Simulation summary

Task: estimate the DFT (PBEsol) result for the band of the Ru-C stretch of CH bonded to two C and Ru (mixed with the motion of the slab's own bonds; Ru-Si stretch of Si bonded to Ru and four Si; the lower in wavenumber of 2 such; one mode per cell) at the reacting site after the step Si-H* + RuCp2 → Si-Ru(C5H5)* + CpH on hydrogen-terminated silicon (100)-(2×1) with one hydrogen atom at each end of every dimer (slab model with a cell area of 1.2 nm²) (remark: the product may have lower forms; less sure, as it couples to atoms that were held).
Answer: harm. freq. 346 cm-1

Q: What does rev-vdW-DF2 give for the band of the O-H stretch of weakly hydrogen-bonded OH bonded to Si (one mode per cell) at the reacting site after the step O-H* + SiMe3Cl → O-SiMe2Cl* + CH4 on SiO2 (amorphous, surface OH: 4.1 nm⁻²) (slab model with a cell area of 1.5 nm²) (remark: such values missed their lab check in r2SCAN+rVV10; one small patch, and a learned potential made the glass; the product may have lower forms)?
A: The harm. freq. is 3418 cm-1.